Computed values

Ga2InP3 (P3m1), (0001) in-plane biaxial strain of -1.6%
functional: PBEsol on HSE06 bands+SOC
hole mobility at 300 K (mean over directions): 216.3 cm²/(V s)
hole mobility at 300 K (in the strained plane, on average): 291.7 cm²/(V s)
hole mobility at 300 K (normal to the strained plane): 65.56 cm²/(V s)

L12 MnNi3 (Pm-3m), -1% uniaxial strain along [110]
functional: PBEsol+DMFT
largest lasting moment of a d shell in the paramagnet: 3.419 μB
largest instantaneous moment of a d shell: 3.605 μB

marcasite-type iron diselenide, P = 8 GPa
functional: GGA-PBEsol
elastic Debye temperature: 511.3 K
lab value: FeSe2 (Pnnm) at ambient pressure: Debye temperature = 366 K (calorimetric, near 0 K, from T^3 law)

Hf3TeSe5 (P31m)
functional: HSE06+D3(BJ)
theoretical smallest direct gap: 1.603 eV
hole mass (harmonic mean over directions): 0.347 m_e